Simulation summary

PBEsol on HSE06 geometries run on monoclinic HfO2, O_i–W_Hf, charge +1, spin 1/2, about C1 symmetry, nucleus: O with 3 Hf at 2.05 to 2.11 Å, 4.35 Å from the atom with the most spin (remark: this charge is never the stable one) finished: ¹⁷O isotropic hyperfine coupling constant = -5.14 MHz, ¹⁷O dipolar hyperfine coupling T (A∥ = a_iso + 2T) = -4.24 MHz, spin density integrated over the atom's Voronoi cell = 0.026 electrons
PBEsol on HSE06 geometries run on θ-Al2O3, H_i–Ga_Al, charge 0, spin 1/2, on the Al site with 4 O at a mean 1.77 Å, about C1 symmetry, nucleus: O with 1 H at 1.49 Å and 3 Al at 1.79 to 1.93 Å, 1.49 Å from the atom with the most spin (remark: this charge is never the stable one) finished: ¹⁷O isotropic hyperfine coupling constant = -127 MHz, ¹⁷O dipolar hyperfine coupling T (A∥ = a_iso + 2T) = -29.5 MHz, ¹⁷O CQ = 0.65 MHz, spin density integrated over the atom's Voronoi cell = 0.185 electrons
r2SCAN on HSE06 geometries run on monoclinic ZrO2 (space group P21/c), Sn on Zr's site, charge -1, spin 1/2, about C1 symmetry, nucleus: O with 3 Zr at 2.11 to 2.23 Å and 1 Sn at 2.37 Å, 2.37 Å from the atom with the most spin (remark: this charge is never the stable one; in a test radical the isotropic part was over 25% off the all-electron value) finished: ¹⁷O isotropic hyperfine coupling constant = -52.4 MHz, ¹⁷O dipolar hyperfine coupling T (A∥ = a_iso + 2T) = -4.67 MHz
r2SCAN on HSE06 geometries run on α-quartz O2Si (space group P3221, No. 154), N_O–Hf_Si, charge +1, spin 1, about C1 symmetry, nucleus: O with 2 Si at 1.59 to 1.62 Å, 2.72 Å from the atom with the most spin (remark: in a test radical the isotropic part was over 25% off the all-electron value) finished: ¹⁷O isotropic hyperfine coupling constant = -1.41 MHz, ¹⁷O dipolar hyperfine coupling T (A∥ = a_iso + 2T) = -3.11 MHz